Computed values

Q: What does PW6B95-D3(BJ)//ωB97X-D3(BJ) give for the prereaction adduct in the vapor-phase silylation MoCl4 + SiH2Cl2 → Mo(SiHCl2)Cl3 + HCl (triplet electronic state) (remark: not checked against measurements)?
A: The enthalpy at 298 K with respect to the infinitely separated reactants is -17.1 kJ/mol.

Q: What does PBE0-D3(BJ)//ωB97X-D3(BJ) give for the product complex of the gas-phase protolysis NiCp2 + HCl → NiCpCl + CpH (triplet electronic state) (remark: not checked against measurements)?
A: The enthalpy at 298 K with respect to the infinitely separated reactants is -27.1 kJ/mol.

Q: What does PW6B95-D3(BJ)//ωB97X-D3(BJ) give for the reactant complex of the gas-phase protolysis MoCl5 + CH3CH(CH3)OH → Mo(CH3CH(CH3)O)Cl4 + HCl (doublet) (remark: not checked against measurements)?
A: The enthalpy at 298 K with respect to the infinitely separated reactants is -75.1 kJ/mol.

Q: What does r²SCAN-D4//ωB97X-D3(BJ) give for an intermediate in the gas-phase ligand-exchange reaction Al(CH3)2Cl + AlH3 → AlH(CH3)Cl + AlH2(CH3) (singlet spin state, old bonds retained alongside the new) (remark: not checked against measurements)?
A: The enthalpy at 298 K with respect to the infinitely separated reactants is -119.0 kJ/mol.

Q: What does PW6B95-D3(BJ)//ωB97X-D3(BJ) give for the reactant complex for gas-phase abstraction from NbF5 by SiH3 to give NbF4 and SiH3F (spin multiplicity 2) (remark: not checked against measurements)?
A: The enthalpy at 298 K with respect to the infinitely separated reactants is -21.9 kJ/mol.

Q: What does r²SCAN-D4//ωB97X-D3(BJ) give for the product complex for the gas-phase ligand-exchange reaction TaBr5 + Al(CH3)3 → Ta(CH3)Br4 + Al(CH3)2Br (S = 0) (remark: not checked against measurements)?
A: The enthalpy at 298 K with respect to the infinitely separated reactants is -102.8 kJ/mol.

Q: What does r²SCAN-D4//ωB97X-D3(BJ) give for the product complex of the gas-phase ligand exchange MoF5 + SiH2Cl2 → MoClF4 + SiH2ClF (doublet) (remark: not checked against measurements)?
A: The enthalpy at 298 K with respect to the infinitely separated reactants is -74.9 kJ/mol.

Task: estimate the ωB97M-V//ωB97X-D3(BJ) result for the reactant complex of the gas-phase abstraction Ir(MeCp)(chd) + NH2 → Ir(cyclo[C(CH2)CHCHCHCH])(chd) + NH3 (doublet; chd: 1,3-cyclohexadiene) (remark: not checked against measurements).
Answer: enthalpy at 298 K with respect to the infinitely separated reactants -9.0 kJ/mol